| formula | system | method | remark | result |
|---|---|---|---|---|
| a Si dangling bond (backed by two O and one Si) near the interface of SiO2 on Si(001) (model 2) | 0.9 Å into the amorphous SiO2 from interface 1, total charge 0, reaction: Si-H + HF → Si-F + H2 | HISS + transition-state theory with a kT/h prefactor | one path at one site in one model; the reactants have a lower arrangement; not checked against measurements | lg(kf/s⁻¹), ZPE-corrected, at 125 °C -3.3; lg(kf/s⁻¹), ZPE-corrected, at 400 °C 3.5 |
| trivalent silicon defect bonded to three oxygen atoms near the interface of SiO₂ on the polar faces of 4H-SiC | 4.6 Å into the amorphous SiO2 from interface 1, the Si face, (0001), of 4H-SiC against SiO2, total charge 0, reaction: Si-H + HF → Si-F + H2 | r2SCAN + transition-state theory with a kT/h prefactor | one path at one site in one model; not checked against measurements | lg(kf/s⁻¹), ZPE-corrected, at 125 °C -5.4; lg(kf/s⁻¹), ZPE-corrected, at 400 °C 2.3; log10 of the backward rate constant in s⁻¹, including ZPE correction, at 125 °C -21.8; log10 of the backward rate constant in s⁻¹, including ZPE correction, at 400 °C -7.4 |
| •Ge≡Si3 dangling-bond center close to the SiO₂/relaxed Si₀.₇₅Ge₀.₂₅(001) interface | 0.5 Å into the Si0.75Ge0.25 from interface 2, total charge 0, reaction: Ge• + H2 → Ge-H + H | HSE06 + transition-state theory with a kT/h prefactor | one path at one site in one model; this method missed its lab check | lg(kf/s⁻¹), ZPE-corrected, at 125 °C -3.7; lg(kf/s⁻¹), ZPE-corrected, at 400 °C 3.3 |
| a regular In-O bond near the interface of amorphous SiO2 on amorphous InGaZnO4 (model 2) | 0.2 Å into the amorphous SiO2 from interface 2, total charge 0, reaction: In-O + H2 → In-H + H-O | r2SCAN+rVV10 + transition-state theory with a kT/h prefactor | one path at one site in one model; may include a change elsewhere in the stack; not checked against measurements | lg(kf/s⁻¹), ZPE-corrected, at 125 °C -5.2; lg(kf/s⁻¹), ZPE-corrected, at 400 °C 2.5 |